Calculated properties

Calculations on a wurtzite Al0.75Y0.25N(0001) capacitor with short-circuited Ni(111) electrodes (N = 8 cation planes, ordered zigzag-chain alloy, fcc Ni electrodes strained to the film, atomically sharp single-domain model, at the interface P is directed toward) with r2SCAN+rVV10 (remark: not checked against measurements) yield a height of the first electrode layer above the film's outermost cations of 2.27 Å, a rumpling of the electrode's first atomic plane of 0.53 Å, a Bader charge per unit area of the electrode half nearer the interface of -5.01 e/nm², a mean magnetic moment in the electrode's first plane of 0.60 μB, a mean N Bader charge (outermost N sites of the film) of -2.23 e and a maximum height of the film's N atoms above its outermost cation plane of -0.15 Å.
Calculations on ZnEt2 adsorbed on fluorinated hexagonal La2O3(0001), with 15.0 F per nm² (adsorbed without dissociation, 0.83/nm²) with r2SCAN+rVV10 (remark: one of several forms of this termination; the surface is metastable, as it has a lower form) yield a shortest interfacial C-La bond, adsorbate C to substrate La of 3.08 Å, a shortest interfacial H-La bond, adsorbate H to substrate La of 2.62 Å and a largest change in Zn-C bond length on adsorption of 0.034 Å.
With LDA, we obtain for O-deficient, Ga-doped monoclinic ZrO2 (P21/c), 6.25% of cation sites holding Ga and 1.56% of O sites empty for charge neutrality (in-plane cell vectors of the polar phase's (001) plane scaled by -1% biaxial strain, own orientation of lowest energy, one special quasi-random Zr30Ga2O63 cell) (remark: not checked against measurements) a relative energy (polar Pca2_1 film = 0) of -22.0 meV per formula unit.
Calculations on the band of the rock of CH3 bonded to Al (mixed with the rock of CH3 bonded to Ga; the highest in wavenumber of 4 such; one mode per cell) at the reacting site before the step AlMe2* → AlMe* + Me* (earlier: AlMe3 monomer dissociates at its bond to Me) on a-InGaZnO4, bare surface (1.2 nm² surface cell) with r2SCAN+rVV10 (remark: one small patch, and a learned potential made the glass) yield a share of the assigned vibration in the band of 49 %.